Calculated properties

## Br2CaIRb (Pmma), -1.2% axial strain in the [001] direction
DFT-PBE results
energy relative to the unstrained cell: 0.388 meV/atom
uniaxial stress, positive in tension: -0.237 GPa

## rock-salt TiN (Fm-3m), +2% uniaxial strain along [001]
MEAM (force field) results
energy relative to the unstrained cell: 6.788 meV/atom
uniaxial stress, positive in tension: 11.10 GPa

## B2Fe4MnP (I4/mcm), (100)-plane biaxial strain: -3%
CHGNet 0.3.0 (machine-learned potential) results
energy relative to the unstrained cell: 7.134 meV/atom
mean in-plane stress, positive in tension: -3.845 GPa

## CoFe6Pt (P4/mmm), -2.4% axial strain in the [110] direction
SevenNet-l3i5 (machine-learned potential) results
energy relative to the unstrained cell: 1.950 meV/atom
uniaxial stress, positive in tension: -2.226 GPa

## A15 GaMo3 (Pm-3n), (110)-plane biaxial strain: -1.2%
PET-OMAD-S (machine-learned potential) results
energy relative to the unstrained cell: 5.850 meV/atom
mean in-plane stress, positive in tension: -5.316 GPa

## Co4NiSi10 (R-3m), (10-10)-plane biaxial strain: +2.4%
PET-OMAD-S (machine-learned potential) results
energy relative to the unstrained cell: 12.96 meV/atom
mean in-plane stress, positive in tension: 6.498 GPa

## Cd2Te3Zn (Imm2), +0.75% axial strain in the [001] direction
MACE-MPA-0 (machine-learned potential) results
energy relative to the unstrained cell: 0.140 meV/atom
uniaxial stress, positive in tension: 0.177 GPa

## AlCdS7Y3 (P63), (0001)-plane biaxial strain: +0.75%
PET-MAD-S 1.6 (machine-learned potential) results
energy relative to the unstrained cell: 0.685 meV/atom
mean in-plane stress, positive in tension: 0.686 GPa